Calculated properties

crystal, space group, case, theory, remark, result, observed
Sn4GaMg3Sr2, P-4m2, "neutral boron interstitial defect, periodic cell with 30 atoms", DFT (r2SCAN), -, DOS within ~0.4 eV of E_F 0.269 states/eV per atom, -
ZnNiPtHf, F-43m, "neutral zinc-on-platinum antisite defect, 32-atom cell, μ_i = μ_i(pure element)", DFT-LDA, doubtful: it includes the strain energy of another functional's geometry, E_form 1.5 eV, -
cinnabar (HgS), P3221, -, SCAN0, -, calculated maximum bandgap in the neighbourhood of the Fermi energy 3.394 eV; calculated HOMO-LUMO gap 3.394 eV, band gap 2.1 eV (red HgS)
Sn2Ir, Fm-3m, "bismuth dopant on a tin site, on 1 of 16 sublattice sites", DFT (r2SCAN), -, DOS within ~0.4 eV of E_F 0.409 states/eV per atom, -
Ni3Co4FeB4, Amm2, "copper dopant on a nickel site (next to 4 B, 6 Co, 1 Fe and 4 Ni), on 1 of 9 sublattice sites", hybrid DFT (HSE06), -, maximum site-projected spin moment 2.948 Bohr magnetons, -
SnIrZr, P-62c, "gold dopant on an iridium site (10-fold site), on 1 of 12 sublattice sites", SCAN+rVV10, doubtful: it includes the strain energy of another functional's geometry, ΔE_sub 0.3 eV, -
ZnCoRhMn, F-43m, "(110)-oriented surface, d_slab = 6.1 Å", PBEsol+DMFT, -, calculated band gap E_g 0.0 eV, -
VRbOBr4, C2, "neutral oxygen vacancy defect, periodic cell with 28 atoms", r2SCAN+D3(BJ), "doubtful: differences from other cells or methods may come from unequal k-meshes, smearings or other settings", maximum site-projected spin moment 0.914 Bohr magnetons, -
MgZnSe2, Pmn21, -, hybrid DFT (HSE06), -, calculated band gap E_g 2.9 eV, -
Ir2TbGe2, -, "(100) film, roughly 8 angstroms thick", DFT (PBEsol), -, calculated band gap E_g 0.0 eV, -
Ta2TiC3, P-3m1, "neutral C vacancy (site 3 of 4), 48-atom cell", DFT (r2SCAN), -, DOS within ~0.4 eV of E_F 0.298 states/eV per atom, -
SrIn2O4, Fd-3m, "N substituting for O, 1 in 16", hybrid DFT (HSE06), doubtful: it includes the strain energy of another functional's geometry, ΔE_sub 5.1 eV, -
InPt2SrSb, P2_1/m, "(100)-oriented surface, d_slab = 9.4 Å", DFT (r2SCAN), -, average nearest-neighbor distance 2.743 Å; height difference between the highest and lowest nuclei in the film 8.085 Å; minimum nearest-neighbour distance 2.638 Å, -
CoRuY2Si2, P-4m2, -, DFT (r2SCAN), -, DOS within ~0.4 eV of E_F 0.517 states/eV per atom, -
In3SeF7, P3m1, "sheet, 2 monolayers", HISS, doubtful, CBM depth below vacuum 3.9 eV, -
ZnIr4Fe, P4/mmm, -, DFT (r2SCAN), not the ground state; doubtful; without LO-TO splitting, highest phonon wavenumber at q = 0 (without LO–TO splitting) 248 1/cm, -
Ag2ScSr, P4/mmm, "indium dopant on a silver site, on 1 of 16 sublattice sites", DFT (PBEsol), -, DOS within ~0.4 eV of E_F 0.768 states/eV per atom, -
YLaSeS, R3m, "scandium dopant on an yttrium site, on 1 of 7 sublattice sites", GAM, -, DOS within ~0.4 eV of E_F 0.732 states/eV per atom, -
rock-salt scandium arsenide, Fm-3m, "(001)-oriented surface, d_slab = 10.8 Å", DFT (r2SCAN), -, electron work function 4.3 eV, -
MnMg11B4N12, Amm2, far configuration, DFT (r2SCAN), "doubtful: the cell, or its vacuum, may be too small for this result", pair interaction energy (negative = attractive) 0.052 eV, -
SnTiHf2S8, P3m1, "neutral tin-on-sulfur antisite defect (site 8 of 8), periodic cell with 36 atoms", HSE06+D3(BJ), "doubtful: the moment doesn't fit the electron count, so bands are partly filled on this k-mesh", calculated maximum bandgap in the neighbourhood of the Fermi energy 0.667 eV; calculated HOMO-LUMO gap 0.000 eV; net μ_spin per cell 1 Bohr magnetons; maximum site-projected spin moment 0.139 Bohr magnetons, -
Pt3CaP, I4mm, "neutral interstitial phosphorus, periodic cell with 25 atoms", TM, -, DOS within ~0.4 eV of E_F 0.444 states/eV per atom, -
YK3Cl6, R-3, "neutral neon interstitial defect, 30-atom cell, μ_i = μ_i(pure element)", BLYP, doubtful: it includes the strain energy of another functional's geometry, E_form 0.2 eV, -
ZnMoO4 (zinc molybdate), -, "lithium dopant on a zinc site in a sheet, on 1 of 6 sublattice sites", DFT (PBEsol), doubtful, electron work function 7.9 eV, -